Calculated properties

Q: What does r²SCAN give for La5NiPb3 (P63/mcm)?
A: The percent change of axes for 1 percent of volume (a) is 0.21 and the percent change of axes for 1 percent of volume (c) is 0.57.

Task: estimate the r²SCAN result for tetragonal Hf2Pd2In (No. 127).
Answer: percent change of axes for 1 percent of volume (a) 0.31 and percent change of axes for 1 percent of volume (c) 0.37

Task: estimate the r²SCAN result for tetragonal CoPt8 (No. 139).
Answer: percent change of axes for 1 percent of volume (a) 0.34 and percent change of axes for 1 percent of volume (c) 0.33

Q: What does r²SCAN give for orthorhombic Y3Co2Ge3 (No. 63)?
A: The percent change of axes for 1 percent of volume (a) is 0.26, the percent change of axes for 1 percent of volume (b) is 0.39 and the percent change of axes for 1 percent of volume (c) is 0.34.

Q: What does r²SCAN give for LuBiO2 (R-3m)?
A: The percent change of axes for 1 percent of volume (a) is 0.37 and the percent change of axes for 1 percent of volume (c) is 0.27.

Q: What does r²SCAN give for tetragonal SrAu3Ge (No. 129)?
A: The percent change of axes for 1 percent of volume (a) is 0.49 and the percent change of axes for 1 percent of volume (c) is 0.02.

Task: estimate the r²SCAN result for NbRhSi (Pnma).
Answer: percent change of axes for 1 percent of volume (a) 0.35, percent change of axes for 1 percent of volume (b) 0.35 and percent change of axes for 1 percent of volume (c) 0.30

Task: estimate the r²SCAN result for tetragonal ZrCuGe2 (No. 129).
Answer: percent change of axes for 1 percent of volume (a) 0.30 and percent change of axes for 1 percent of volume (c) 0.40

Q: What does r²SCAN+U give for 6H hexagonal perovskite Ba3Cr2MoO9?
A: The percent change of axes for 1 percent of volume (a) is 0.35 and the percent change of axes for 1 percent of volume (c) is 0.31.

Task: estimate the r²SCAN result for hexagonal Ti5Ga4 (No. 193).
Answer: percent change of axes for 1 percent of volume (a) 0.31 and percent change of axes for 1 percent of volume (c) 0.39

Q: What does r²SCAN+U give for orthorhombic YMoO3 (No. 62)?
A: The percent change of axes for 1 percent of volume (a) is 0.13, the percent change of axes for 1 percent of volume (b) is 0.50 and the percent change of axes for 1 percent of volume (c) is 0.37.

Q: What does r²SCAN give for hexagonal HfMn2 (No. 194)?
A: The percent change of axes for 1 percent of volume (a) is 0.33 and the percent change of axes for 1 percent of volume (c) is 0.33.

Task: estimate the r²SCAN+rVV10 result for tetragonal AgCd2InS4 (No. 121).
Answer: percent change of axes for 1 percent of volume (a) 0.32 and percent change of axes for 1 percent of volume (c) 0.35

Task: estimate the r²SCAN result for trirutile ZnTa2O6.
Answer: percent change of axes for 1 percent of volume (a) 0.39 and percent change of axes for 1 percent of volume (c) 0.21

Task: estimate the r²SCAN+rVV10 result for orthorhombic ZrSnS3 (No. 62).
Answer: percent change of axes for 1 percent of volume (a) 0.43, percent change of axes for 1 percent of volume (b) 0.12 and percent change of axes for 1 percent of volume (c) 0.45

Q: What does r²SCAN+rVV10 give for trigonal LiTi3S6 (No. 164)?
A: The percent change of axes for 1 percent of volume (a) is 0.18 and the percent change of axes for 1 percent of volume (c) is 0.64.

Task: estimate the r²SCAN result for rhombohedral Sr2CuO2Br (No. 166).
Answer: percent change of axes for 1 percent of volume (a) 0.31 and percent change of axes for 1 percent of volume (c) 0.37

Task: estimate the r²SCAN result for ScGa (Cmcm).
Answer: percent change of axes for 1 percent of volume (a) 0.40, percent change of axes for 1 percent of volume (b) 0.29 and percent change of axes for 1 percent of volume (c) 0.31

Task: estimate the r²SCAN result for hexagonal LaMgPd (No. 189).
Answer: percent change of axes for 1 percent of volume (a) 0.39 and percent change of axes for 1 percent of volume (c) 0.22

Task: estimate the r²SCAN+rVV10 result for monoclinic Sr2Hf3S8 (No. 12).
Answer: percent change of axes for 1 percent of volume (a) 0.43, percent change of axes for 1 percent of volume (b) 0.38 and percent change of axes for 1 percent of volume (c) 0.23

Q: What does r²SCAN+rVV10 give for monoclinic AgVP2S6 (No. 13)?
A: The percent change of axes for 1 percent of volume (a) is 0.69, the percent change of axes for 1 percent of volume (b) is 0.10 and the percent change of axes for 1 percent of volume (c) is 0.18.

Q: What does r²SCAN give for Ta2Pt3S8 (Pbam)?
A: The percent change of axes for 1 percent of volume (a) is 0.55, the percent change of axes for 1 percent of volume (b) is 0.34 and the percent change of axes for 1 percent of volume (c) is 0.11.

Task: estimate the r²SCAN result for orthorhombic SrPdIn4 (No. 63).
Answer: percent change of axes for 1 percent of volume (a) 0.27, percent change of axes for 1 percent of volume (b) 0.33 and percent change of axes for 1 percent of volume (c) 0.40

Q: What does r²SCAN give for rhombohedral Tl2Zr3OF12 (No. 166)?
A: The percent change of axes for 1 percent of volume (a) is 0.19 and the percent change of axes for 1 percent of volume (c) is 0.63.

Q: What does r²SCAN give for tetragonal Pd8Se (No. 139)?
A: The percent change of axes for 1 percent of volume (a) is 0.35 and the percent change of axes for 1 percent of volume (c) is 0.29.

Task: estimate the r²SCAN result for kilchoanite (Ca3Si2O7).
Answer: percent change of axes for 1 percent of volume (a) 0.41, percent change of axes for 1 percent of volume (b) 0.27 and percent change of axes for 1 percent of volume (c) 0.32

Task: estimate the r²SCAN result for orthorhombic Y3TaO7 (No. 20).
Answer: percent change of axes for 1 percent of volume (a) 0.58, percent change of axes for 1 percent of volume (b) 0.27 and percent change of axes for 1 percent of volume (c) 0.15

Task: estimate the r²SCAN+rVV10 result for α-SnS (Pnma).
Answer: percent change of axes for 1 percent of volume (a) 0.36, percent change of axes for 1 percent of volume (b) 0.04 and percent change of axes for 1 percent of volume (c) 0.59

Q: What does r²SCAN give for monoclinic Ge(SeO3)2 (No. 14)?
A: The percent change of axes for 1 percent of volume (a) is 0.07, the percent change of axes for 1 percent of volume (b) is 0.73 and the percent change of axes for 1 percent of volume (c) is 0.20.

Task: estimate the r²SCAN+U result for MnCrF5 (C2/c).
Answer: percent change of axes for 1 percent of volume (a) 0.30, percent change of axes for 1 percent of volume (b) 0.41 and percent change of axes for 1 percent of volume (c) 0.32

Q: What does r²SCAN+rVV10 give for tetragonal AgHg2BSe4 (No. 82)?
A: The percent change of axes for 1 percent of volume (a) is 0.33 and the percent change of axes for 1 percent of volume (c) is 0.34.

Task: estimate the r²SCAN result for olivine-type Mg2SiSe4.
Answer: percent change of axes for 1 percent of volume (a) 0.38, percent change of axes for 1 percent of volume (b) 0.40 and percent change of axes for 1 percent of volume (c) 0.22